Task: estimate the r²SCAN result for O diffusion along the W(110)/N-terminated TiN(111) coincidence interface (near-coincidence 14:13 cell, rotated through 0.8°, TiN layer under 0.8% and -2.2% in-plane strain) (remark: this method missed its lab check; an idealized interface).
Answer: energy of the substitutional O above the most stable state of O there 0.00 eV and energy of the interstitial O above the most stable state of O there 0.12 eV

Task: estimate the RPBE result for O diffusion along the coincidence interface of Ir(111) with O-terminated α-quartz SiO2(0001) (near-coincidence 13:4 cell, rotated through 13.9°, SiO₂ layer under -0.4% and -0.4% in-plane strain) (remark: the same calculation in r2SCAN missed its lab check; an idealized interface).
Answer: energy of the substitutional O above the most stable state of O there 0.00 eV

Task: estimate the RPBE result for O grain-boundary diffusion in the Σ = 11 (113)[11̄0] symmetric tilt GB of FCC Ag (remark: the same calculation in r2SCAN missed its lab check).
Answer: energy of the substitutional O above the most stable state of O there 0.49 eV and energy of the interstitial O above the most stable state of O there 0.00 eV